{"formula": "cotunnite-type BaI₂", "experiment": "formation enthalpy = -144.7 kcal/mol (298.15 K)", "xc": "PET-OMat (a learned potential that was trained on PBE), at its own relaxed structure and not DFT's", "ΔH_f [eV atom⁻¹]": -1.80}